Compound; Symmetry; Case; Theory; Electron affinity [eV]
Ba2Bi2O2Se3; C2/m; (20-1) surface, ending in Se over Bi, from the bulk band edges; HSE; 3.27
orthorhombic perovskite cesium calcium iodide(010) slab; -; top layer a half layer of CsI, then I, from the bulk band edges; HSE; 1.21
SRO(100) slab; C2/m, #12; top layer O, then Sr, from the bulk band edges; r²SCAN; 3.22
Ti2MnS6(0001) slab; P-3m1, #164; top layer S, then Ti, S, S and Mn, from the bulk band edges; r2SCAN+rVV10; 5.91
TlCs2Br5(100) slab; Pnma, #62; top layer Cs, then 3 Br, from the bulk band edges; HSE; 4.33
tetragonal strontium magnesium molybdate(001) slab; -; top layer Sr2O2, then MgMoO4, from the bulk band edges; r²SCAN; 2.17
BGO(100) slab; I-43d, #220; top layer a half layer of Bi, then O (out of GeO4), a half layer of O, a half layer of Ge, 2 O, a half layer of O, 2 Bi, GeO3 (out of GeO4), a half layer of Bi and 2 O, from the bulk band edges; HSE; 1.43
InMgAg2F7 weberite(110) slab; -; top layer a half layer of F, then F and 2 F, from the bulk band edges; r²SCAN; 4.99